formula; space group; functional; remark; intrinsic electrical conductivity in the most conductive direction divided by the relaxation time at room temperature [×10¹⁸ per Ω m s]; intrinsic electrical conductivity in the most conductive direction divided by the relaxation time at 600 K [×10¹⁸ per Ω m s]; intrinsic electrical conductivity in the most conductive direction divided by the relaxation time at 900 K [×10¹⁸ per Ω m s]; electrical conductivity divided by relaxation time (undoped, second-best conducting axis, 300 K) [×10¹⁸ per Ω m s]; electrical conductivity divided by relaxation time (undoped, second-best conducting axis, 600 K) [×10¹⁸ per Ω m s]; electrical conductivity divided by relaxation time (undoped, second-best conducting axis, 900 K) [×10¹⁸ per Ω m s]
SrPt4P6; C2/c; r²SCAN with spin–orbit coupling; The undoped crystal's own electrons and holes change the coefficient by 10 μV/K or more up to 10¹⁸ per cm³ at 600 K and up to 10¹⁹ at 900 K, and the second set's often at heavier doping and lower temperature too. Those values, of which some even have their sign reversed, hang on the gap, and on giving electrons and holes the same relaxation time. r2SCAN usually makes a gap too narrow. HSE06 gives these bands a gap of 0.84 eV; 5.6e-05; 0.042; 0.48; 4.2e-05; 0.033; 0.38